First-principles data

Li2WSiN4 [I-42m]
functional: r2SCAN+rVV10
bulk modulus B: 124 GPa

trigonal LaSbSiO6 [#149]
functional: r2SCAN
bulk modulus B: 165 GPa

FeWN2 [P63/mmc]
functional: r2SCAN
bulk modulus B: 296 GPa

trigonal Ga2Ru5Hf2 [#164]
functional: r2SCAN
bulk modulus B: 216 GPa

orthorhombic In2PdCa [#63]
functional: r2SCAN
bulk modulus B: 67 GPa

CoSi4 [I41/amd]
functional: r2SCAN
bulk modulus B: 152 GPa

triclinic Ge5Nb12SiTe24 [#2]
functional: r2SCAN+rVV10
bulk modulus B: 39 GPa

orthorhombic ordered Zr0.25Ti0.75N [#65]
functional: r2SCAN
bulk modulus B: 282 GPa

tetragonal Al8Fe4Zr [#139]
functional: r2SCAN
bulk modulus B: 128 GPa

LaBi2O4I [P4/mmm]
functional: r2SCAN
bulk modulus B: 66 GPa

rhombohedral ordered Sr0.25Ca0.75HfO3 [#146]
functional: r2SCAN
bulk modulus B: 163 GPa

monoclinic PbBaS2 [#15]
functional: r2SCAN+rVV10
bulk modulus B: 38 GPa